First-principles data

At the DFT-r2SCAN level, an O atom (bonded to 3 Ga; 2.76 Å from the defect) at an O vacancy with one H 2.3 Å away (charge -1; as H on metal; the missing O was bonded to 1 In and 2 Ga; the metals nearest to the vacant site are Ga at 1.5 Å, Zn at 1.6 Å, Zn at 2.3 Å, Ga at 2.5 Å and Ga at 3.0 Å) in amorphous-phase InGaZnO4 (remark: not checked against measurements; a learned potential made the glass; metals trap two of the electrons, and in HSE06 such forms are almost never as stable as charge +1; without the cell's charged background, about 0.2 eV higher per unit of positive charge; with the core hole its sign may differ) shows a ΔE_B(O 1s, initial state) with respect to the pristine-film O average of 0.25 eV and an O 1s binding energy shift without final-state effects, relative to the same atom in the absence of the defect of 0.17 eV.
According to DFT-r2SCAN, an O atom (bonded to 1 Ga and 3 Zn; to 1 Ga and 2 Zn without the defect; 3.15 Å from the defect) at interstitial H (charge -1; as a hydroxyl; nearest metals Zn at 2.2 Å, Zn at 2.4 Å, Zn at 2.4 Å, Zn at 2.4 Å and Zn at 2.8 Å) in amorphous Ga-Zn-O with Ga:Zn = 1:5 (remark: not checked against measurements; a learned potential made the glass; it may ionize in a larger cell; metals trap two of the electrons, and in HSE06 such forms are almost never as stable as charge +1; includes a lasting rearrangement of the glass; without the cell's charged background, about 0.2 eV higher per unit of positive charge; with the core hole its sign may differ) has a ΔE_B(O 1s, initial state) with respect to the pristine-film O average of -0.31 eV and an O 1s binding energy shift without final-state effects, relative to the same atom in the absence of the defect of 0.07 eV.
According to DFT-r2SCAN, an O atom (bonded to 3 Ga and 1 Zn; to 2 Ga and 1 Zn without the defect; 3.65 Å from the defect) at an O vacancy holding two H (charge +2; as one H on metal and a hydroxyl; the missing O was bonded to 3 Ga; nearest metals Ga at 1.5 Å, Zn at 2.9 Å, Ga at 3.0 Å, Ga at 3.0 Å and Ga at 3.0 Å) in amorphous In-Ga-Zn oxide (In:Ga:Zn = 1:4:1) (remark: not checked against measurements; a learned potential made the glass; includes a lasting rearrangement of the glass; without the cell's charged background, about 0.2 eV higher per unit of positive charge; with the core hole its sign may differ) has a ΔE_B(O 1s, initial state) with respect to the pristine-film O average of 0.24 eV and an O 1s binding energy shift without final-state effects, relative to the same atom in the absence of the defect of 0.65 eV.
At the DFT-r2SCAN level, an O atom (bonded to 3 Ga; 3.65 Å from the defect) at an O vacancy holding two H (charge 0; as two H on metals; the missing O was bonded to 3 Ga; nearest metals Ga at 1.6 Å, Ga at 2.0 Å, Ga at 2.1 Å, Ga at 3.0 Å and Ga at 3.6 Å) in amorphous-phase Ga2O3 (remark: not checked against measurements; a learned potential made the glass; with the core hole its sign may differ) shows a ΔE_B(O 1s, initial state) with respect to the pristine-film O average of 0.33 eV and an O 1s binding energy shift without final-state effects, relative to the same atom in the absence of the defect of 0.20 eV.
According to DFT-r2SCAN, an O atom (bonded to 4 Zn; 3.63 Å from the defect) at an O vacancy holding two H (charge +2; as one H on metal and a hydroxyl; the missing O was bonded to 4 Zn; nearest metals Zn at 1.8 Å, Zn at 1.9 Å, Zn at 2.1 Å, Zn at 2.4 Å and Zn at 3.4 Å) in amorphous Ga-Zn-O with Ga:Zn = 1:2 (remark: not checked against measurements; a learned potential made the glass; without the cell's charged background, about 0.2 eV higher per unit of positive charge; with the core hole its sign may differ) has a ΔE_B(O 1s, initial state) with respect to the pristine-film O average of 0.64 eV and an O 1s binding energy shift without final-state effects, relative to the same atom in the absence of the defect of 0.12 eV.
At the DFT-r2SCAN level, an O atom (bonded to 2 Ga and 1 Zn; 2.56 Å from the defect) at an O vacancy with one H 3.9 Å away (charge -1; as H on metal; the missing O was bonded to 1 Ga and 3 Zn; the metals nearest to the vacant site are Ga at 1.6 Å, Zn at 1.6 Å, Ga at 2.0 Å, Ga at 3.2 Å and Ga at 3.3 Å) in amorphous oxide with a metal composition of In:Ga:Zn = 1:3:2 (remark: not checked against measurements; a learned potential made the glass; it may ionize in a larger cell; metals trap two of the electrons, and in HSE06 such forms are almost never as stable as charge +1; without the cell's charged background, about 0.2 eV higher per unit of positive charge; with the core hole its sign may differ) shows a ΔE_B(O 1s, initial state) with respect to the pristine-film O average of -0.23 eV and an O 1s binding energy shift without final-state effects, relative to the same atom in the absence of the defect of -0.32 eV.
According to DFT-r2SCAN, an O atom (bonded to 1 In and 2 Ga; 2.98 Å from the defect) at interstitial H (charge -1; as H on metal; nearest metals Ga at 1.5 Å, Ga at 2.6 Å, Ga at 2.7 Å, In at 2.8 Å and Ga at 3.1 Å) in amorphous In-Ga oxide (In:Ga = 1:5) (remark: not checked against measurements; a learned potential made the glass; usually not the lowest form at this charge; includes a lasting rearrangement of the glass; without the cell's charged background, about 0.2 eV higher per unit of positive charge; with the core hole its sign may differ) has a ΔE_B(O 1s, initial state) with respect to the pristine-film O average of -0.21 eV and an O 1s binding energy shift without final-state effects, relative to the same atom in the absence of the defect of -0.40 eV.
At the DFT-r2SCAN level, an O atom (bonded to 2 Ga and 1 Zn; 2.49 Å from the defect) at interstitial H (charge -1; as a hydroxyl; nearest metals Ga at 2.3 Å, Zn at 2.5 Å, Ga at 2.7 Å, Zn at 2.8 Å and Ga at 2.9 Å) in amorphous Ga-Zn oxide (Ga:Zn = 2:1) (remark: not checked against measurements; a learned potential made the glass; metals trap two of the electrons; without the cell's charged background, about 0.2 eV higher per unit of positive charge; with the core hole its sign may differ) shows a ΔE_B(O 1s, initial state) with respect to the pristine-film O average of 0.09 eV and an O 1s binding energy shift without final-state effects, relative to the same atom in the absence of the defect of 0.30 eV.
At the DFT-r2SCAN level, an O atom (bonded to 2 In, 1 Ga and 1 Zn; 3.13 Å from the defect) at an O vacancy with one H 2.2 Å away (charge -1; as H on metal; the missing O was bonded to 1 In and 3 Zn; the metals nearest to the vacant site are Zn at 1.5 Å, In at 1.9 Å, Zn at 2.4 Å, Zn at 2.5 Å and Zn at 3.7 Å) in amorphous In-Ga-Zn oxide (In:Ga:Zn = 2:1:2) (remark: not checked against measurements; a learned potential made the glass; metals trap two of the electrons, and in HSE06 such forms are almost never as stable as charge +1; without the cell's charged background, about 0.2 eV higher per unit of positive charge; with the core hole its sign may differ) shows a ΔE_B(O 1s, initial state) with respect to the pristine-film O average of -0.27 eV and an O 1s binding energy shift without final-state effects, relative to the same atom in the absence of the defect of -0.03 eV.
According to DFT-r2SCAN, an O atom (neighbours Ga at 1.89 Å (which has 4 O), Ga at 1.93 Å (4 O), Ga at 2.07 Å (4 O); 3.15 Å from the defect) at an O vacancy (charge +2; the missing O was bonded to 2 Ga and 2 Zn; nearest metals Ga at 2.2 Å, Ga at 2.4 Å, Zn at 2.5 Å, Zn at 2.8 Å and Ga at 3.4 Å) in amorphous Ga-Zn oxide (Ga:Zn = 5:1) (remark: not checked against measurements; a learned potential made the glass; without the cell's charged background, about 0.2 eV higher per unit of positive charge; with the core hole its sign may differ) has a ΔE_B(O 1s, initial state) with respect to the pristine-film O average of 1.06 eV and an O 1s binding energy shift without final-state effects, relative to the same atom in the absence of the defect of 1.07 eV.
At the DFT-r2SCAN level, an O atom (bonded to 1 In and 3 Zn; 2.71 Å from the defect) at an O vacancy holding two H (charge 0; as two H on metals; the missing O was bonded to 1 In and 2 Zn; nearest metals Zn at 2.0 Å, In at 2.1 Å, Zn at 2.3 Å, In at 3.4 Å and In at 3.4 Å) in amorphous In-Zn-O with In:Zn = 2:1 (remark: not checked against measurements; a learned potential made the glass; with the core hole its sign may differ) shows a ΔE_B(O 1s, initial state) with respect to the pristine-film O average of -0.28 eV and an O 1s binding energy shift without final-state effects, relative to the same atom in the absence of the defect of 0.06 eV.
According to DFT-r2SCAN, an O atom (bonded to 1 In and 3 Zn; 3.56 Å from the defect) (the lower in shift of 2 such) at interstitial H (charge -1; as a hydroxyl; nearest metals Zn at 2.3 Å, Zn at 2.6 Å, In at 2.7 Å, In at 2.9 Å and In at 2.9 Å) in amorphous oxide with a metal composition of In:Ga:Zn = 5:1:6 (remark: not checked against measurements; a learned potential made the glass; it may ionize in a larger cell; metals trap two of the electrons, and in HSE06 such forms are almost never as stable as charge +1; includes a lasting rearrangement of the glass; without the cell's charged background, about 0.2 eV higher per unit of positive charge; with the core hole its sign may differ) has a ΔE_B(O 1s, initial state) with respect to the pristine-film O average of -0.16 eV and an O 1s binding energy shift without final-state effects, relative to the same atom in the absence of the defect of -0.08 eV.
At the DFT-r2SCAN level, an O atom (bonded to 3 In; to 4 In without the defect; 3.94 Å from the defect) at an O vacancy (charge 0; the missing O was bonded to 4 In; nearest metals In at 1.9 Å, In at 2.1 Å, In at 2.3 Å, In at 2.8 Å and In at 3.9 Å) in amorphous-phase In2O3 (remark: not checked against measurements; a learned potential made the glass; the structure isn't a minimum in HSE06; it may ionize in a larger cell; with the core hole its sign may differ) shows a ΔE_B(O 1s, initial state) with respect to the pristine-film O average of 0.28 eV and an O 1s binding energy shift without final-state effects, relative to the same atom in the absence of the defect of -0.09 eV.
According to DFT-r2SCAN, an O atom (bonded to 3 In; 2.97 Å from the defect) at two interstitial H from a split H2 (charge 0; as one H on metal and a hydroxyl; the metals nearest to either H are In at 1.9 Å, In at 2.0 Å, In at 2.5 Å, In at 2.6 Å and In at 2.7 Å) in amorphous oxide with a metal composition of In:Ga:Zn = 10:1:1 (remark: not checked against measurements; a learned potential made the glass; with the core hole its sign may differ) has a ΔE_B(O 1s, initial state) with respect to the pristine-film O average of -0.26 eV and an O 1s binding energy shift without final-state effects, relative to the same atom in the absence of the defect of 0.04 eV.
At the DFT-r2SCAN level, an O atom (bonded to 2 In and 2 Zn; to 2 In and 1 Zn without the defect; 2.81 Å from the defect) at interstitial H (charge -1; as H on metal; nearest metals In at 1.9 Å, In at 2.0 Å, Zn at 2.8 Å, In at 2.9 Å and Zn at 3.1 Å) in amorphous In-Zn-O with In:Zn = 1:2 (remark: not checked against measurements; a learned potential made the glass; usually not the lowest form at this charge; without the cell's charged background, about 0.2 eV higher per unit of positive charge; with the core hole its sign may differ) shows a ΔE_B(O 1s, initial state) with respect to the pristine-film O average of 0.12 eV and an O 1s binding energy shift without final-state effects, relative to the same atom in the absence of the defect of 0.04 eV.
At the DFT-r2SCAN level, an O atom (bonded to 3 Zn; to 4 Zn without the defect; 2.44 Å from the defect) at an O vacancy (charge 0; the missing O was bonded to 4 Zn; nearest metals Zn at 1.6 Å, Zn at 1.8 Å, Zn at 1.8 Å, Zn at 2.2 Å and Zn at 2.7 Å) in amorphous In-Zn oxide (In:Zn = 1:5) (remark: not checked against measurements; a learned potential made the glass; it may ionize in a larger cell; with the core hole its sign may differ) shows a ΔE_B(O 1s, initial state) with respect to the pristine-film O average of -0.01 eV and an O 1s binding energy shift without final-state effects, relative to the same atom in the absence of the defect of -0.01 eV.
According to DFT-r2SCAN, an O atom (bonded to 4 In; 3.76 Å from the defect) at an O vacancy (charge 0; the missing O was bonded to 3 In; nearest metals In at 1.7 Å, In at 2.1 Å, In at 2.5 Å, In at 3.1 Å and In at 3.1 Å) in amorphous In-Ga-Zn oxide (In:Ga:Zn = 4:1:1) (remark: not checked against measurements; a learned potential made the glass; it may ionize in a larger cell; with the core hole its sign may differ) has a ΔE_B(O 1s, initial state) with respect to the pristine-film O average of -0.21 eV and an O 1s binding energy shift without final-state effects, relative to the same atom in the absence of the defect of -0.08 eV.
According to DFT-r2SCAN, an O atom (bonded to 1 In, 1 Ga and 2 Zn; 2.59 Å from the defect) at an O vacancy with one H 2.4 Å away (charge -1; as H on metal; the missing O was bonded to 1 In, 1 Ga and 2 Zn; the metals nearest to the vacant site are Zn at 1.5 Å, Zn at 1.6 Å, In at 2.0 Å, Ga at 3.0 Å and Ga at 3.6 Å) in amorphous oxide with a metal composition of In:Ga:Zn = 1:1:2 (remark: not checked against measurements; a learned potential made the glass; it may ionize in a larger cell; metals trap two of the electrons, and in HSE06 such forms are almost never as stable as charge +1; includes a lasting rearrangement of the glass; without the cell's charged background, about 0.2 eV higher per unit of positive charge; with the core hole its sign may differ) has a ΔE_B(O 1s, initial state) with respect to the pristine-film O average of 0.01 eV and an O 1s binding energy shift without final-state effects, relative to the same atom in the absence of the defect of 0.27 eV.
At the DFT-r2SCAN level, an O atom (bonded to 1 In and 1 Ga; 2.88 Å from the defect) at interstitial H (charge -1; as H on metal; nearest metals Ga at 1.6 Å, In at 1.9 Å, Ga at 2.9 Å, Ga at 3.3 Å and In at 3.6 Å) in amorphous In-Ga-O with In:Ga = 1:2 (remark: not checked against measurements; a learned potential made the glass; usually not the lowest form at this charge; without the cell's charged background, about 0.2 eV higher per unit of positive charge; with the core hole its sign may differ) shows a ΔE_B(O 1s, initial state) with respect to the pristine-film O average of -0.89 eV and an O 1s binding energy shift without final-state effects, relative to the same atom in the absence of the defect of 0.07 eV.
At the DFT-r2SCAN level, an O atom (bonded to 1 Ga and 2 Zn; 2.13 Å from the defect) at an O vacancy (charge +2; the missing O was bonded to 2 Ga and 2 Zn; nearest metals Zn at 2.1 Å, Ga at 2.5 Å, Zn at 2.5 Å, Ga at 3.3 Å and Ga at 3.3 Å) in amorphous oxide with a metal composition of In:Ga:Zn = 1:3:6 (remark: not checked against measurements; a learned potential made the glass; includes a lasting rearrangement of the glass; without the cell's charged background, about 0.2 eV higher per unit of positive charge; with the core hole its sign may differ) shows a ΔE_B(O 1s, initial state) with respect to the pristine-film O average of -0.04 eV and an O 1s binding energy shift without final-state effects, relative to the same atom in the absence of the defect of 0.36 eV.
According to DFT-r2SCAN, an O atom (bonded to 3 In and 1 Ga; 3.72 Å from the defect) at interstitial H (charge -1; as a hydroxyl; nearest metals Ga at 2.3 Å, In at 2.6 Å, In at 2.8 Å, Ga at 3.0 Å and In at 3.3 Å) in amorphous In-Ga-O with In:Ga = 3:1 (remark: not checked against measurements; a learned potential made the glass; the structure isn't a minimum in HSE06; it may ionize in a larger cell; metals trap two of the electrons, and in HSE06 such forms are almost never as stable as charge +1; includes a lasting rearrangement of the glass; without the cell's charged background, about 0.2 eV higher per unit of positive charge; with the core hole its sign may differ) has a ΔE_B(O 1s, initial state) with respect to the pristine-film O average of -0.05 eV and an O 1s binding energy shift without final-state effects, relative to the same atom in the absence of the defect of -0.02 eV.
According to DFT-r2SCAN, an O atom (bonded to 2 In and 2 Zn; 3.59 Å from the defect) at an O vacancy with one H 2.2 Å away (charge -1; as H on metal; the missing O was bonded to 2 In and 2 Ga; the metals nearest to the vacant site are In at 1.5 Å, Zn at 1.7 Å, In at 2.3 Å, Ga at 2.8 Å and Ga at 3.7 Å) in amorphous oxide with a metal composition of In:Ga:Zn = 4:2:3 (remark: not checked against measurements; a learned potential made the glass; metals trap two of the electrons, and in HSE06 such forms are almost never as stable as charge +1; without the cell's charged background, about 0.2 eV higher per unit of positive charge; with the core hole its sign may differ) has a ΔE_B(O 1s, initial state) with respect to the pristine-film O average of -0.04 eV and an O 1s binding energy shift without final-state effects, relative to the same atom in the absence of the defect of -0.09 eV.
At the DFT-r2SCAN level, an O atom (neighbours Zn at 1.93 Å (which has 4 O), Zn at 1.96 Å (5 O), Zn at 1.97 Å (4 O), In at 2.08 Å (5 O)) in amorphous In-Ga-Zn oxide (In:Ga:Zn = 3:2:1) (defect-free, quenched sample 3) (remark: not checked against measurements; a learned potential made the glass) shows a ΔE_B(O 1s, initial state) with respect to the pristine-film O average of 0.31 eV.
According to DFT-r2SCAN, an O atom (bonded to 1 In and 3 Zn; 3.09 Å from the defect) at an O vacancy (charge +2; the missing O was bonded to 2 In, 1 Ga and 1 Zn; nearest metals In at 2.1 Å, Ga at 2.4 Å, In at 2.7 Å, Zn at 2.7 Å and In at 3.5 Å) in amorphous oxide with a metal composition of In:Ga:Zn = 2:1:1 (remark: not checked against measurements; a learned potential made the glass; without the cell's charged background, about 0.2 eV higher per unit of positive charge; with the core hole its sign may differ) has a ΔE_B(O 1s, initial state) with respect to the pristine-film O average of 0.05 eV and an O 1s binding energy shift without final-state effects, relative to the same atom in the absence of the defect of -0.14 eV.